Calculated properties

Q: What does DFT-PBE give for the cesium lead fluoride Cs2PbF6 (Fm-3m) (in the Cs2GeF6 lattice)?
A: The average nearest-neighbor distance ⟨dNN⟩ is 2.358 Å and the average Pb-site bond length (6 nearest neighbors) is 2.103 Å.